## Y₂CoRh₂Ge (C2/m)
LDA results
remark: doubtful: it includes the strain energy of another functional's geometry
ΔE_mix vs. R-3m Y₂Rh₃Ge and R-3m Y₂Co₃Ge: -0.351 meV/atom